{"formula": "Ca2CoPdN", "sg": "P4/mmm", "xc": "DFT-r2SCAN", "N_3d(E_F) of Ca in states/(eV·Ca atom)": 0.080, "N_3d(E_F) of Co in states/(eV·Co atom)": 0.078, "N_4d(E_F) of Pd in states/(eV·Pd atom)": 0.030, "N_2p(E_F) of N in states/(eV·N atom)": 0.015}